Calculated properties

When KCuTiSe3 (space group Cmcm, no. 63) is calculated with HSE, the E_f is -1.09 eV/atom.
We ran r²SCAN on Li3NbS4 (space group I-42m, no. 121) and found that its E_f is -1.33 eV/atom.
We ran HSE on MgTiMo2O6 (space group Imm2, no. 44) and found that its E_f is -2.17 eV/atom.
When Cs5K5Te2Se3 (space group I-4m2, no. 119) is calculated with GGA-PBE, the E_f is -1.05 eV/atom.
We ran r²SCAN on KWSbO6 (space group P4/nmm) and found that its E_f is -1.96 eV/atom.
When Ba3UO6 (space group Fm-3m, no. 225) is calculated with r²SCAN, the E_f is -3.14 eV/atom. As measured, Ba3UO6 (phase not stated) has a formation enthalpy of -3210.4 kJ/mol (298.15 K, solution calorimetry).
When NiFeVO5 (space group C2/c, no. 15) is calculated with r²SCAN, the E_f is -1.92 eV/atom.
When ScTcH8 (space group I-4, no. 82) (treated as non-magnetic) is calculated with r²SCAN, the E_f is -0.20 eV/atom.
We ran r²SCAN on Rb4CuO4 (space group P-1, no. 2) and found that its E_f is -1.09 eV/atom.
We ran GGA-PBE on rocksalt lead(II) selenide (space group Fm-3m, no. 225) and found that its E_f is -0.56 eV/atom. In the lab, it shows a formation enthalpy of -0.5332 eV/atom (298 K).
When V2Mn (space group I4/mmm, no. 139) is calculated with r²SCAN, the E_f is -0.14 eV/atom.
When Li2TaB4H2 (space group P6/mmm, no. 191) is calculated with r²SCAN, the E_f is -0.30 eV/atom.
We ran r2SCAN+rVV10 on Ag2HgS2 (space group P2_1/c, no. 14) and found that its E_f is -0.11 eV/atom.
When KLaSiS4 (space group P2_1, no. 4) is calculated with HSEsol, the E_f is -1.65 eV/atom.
When LaYGe3 (space group Pmma, no. 51) is calculated with r²SCAN, the E_f is -0.82 eV/atom.
When CaMnO2 (space group R-3m, no. 166) is calculated with HSE, the E_f is -2.42 eV/atom.
When CsMnVO4 (space group P1, no. 1) is calculated with r2SCAN+U, the E_f is -2.30 eV/atom.
When Lu3Ir2Ge3 (space group Cmcm, no. 63) is calculated with GGA-PBE, the E_f is -0.88 eV/atom.
When BaRh3In2 (space group P6/mmm, no. 191) is calculated with r²SCAN, the E_f is -0.43 eV/atom.
We ran HSEsol on LuCu2ScS4 (space group Pm, no. 6) and found that its E_f is -1.55 eV/atom.
We ran r²SCAN on Cs2GeSi (space group P-42m, no. 111) and found that its E_f is -0.01 eV/atom.
We ran r²SCAN on LiBe5H11 (space group P21/c) and found that its E_f is -0.13 eV/atom.
We ran r²SCAN on ScIr2B2 (space group Fddd, no. 70) (treated as non-magnetic) and found that its E_f is -0.72 eV/atom.
We ran r²SCAN on RbAlSiO4 (space group P6_3, no. 173) and found that its E_f is -3.02 eV/atom.
We ran r²SCAN on double perovskite La2ZnIrO6 and found that its E_f is -2.48 eV/atom.
We ran r²SCAN on LiBeBO3 (space group P63/m) and found that its E_f is -2.64 eV/atom.
We ran r²SCAN on LuPdP (space group P-62m, no. 189) and found that its E_f is -1.33 eV/atom.
We ran r2SCAN+rVV10 on CuMg2CrSe4 (space group Cmmm, no. 65) and found that its E_f is -0.95 eV/atom.
We ran r2SCAN+rVV10 on Ba7O4I6 (space group Cm, no. 8) and found that its E_f is -2.45 eV/atom.
When defect chalcopyrite zinc selenogallate is calculated with GGA-PBE, the E_f is -0.65 eV/atom.
When LaRh6In4 (space group P-6m2, no. 187) is calculated with r²SCAN, the E_f is -0.34 eV/atom.
We ran r2SCAN+rVV10 on K7Si3C32F21 (space group P3, no. 143) and found that its E_f is -1.54 eV/atom.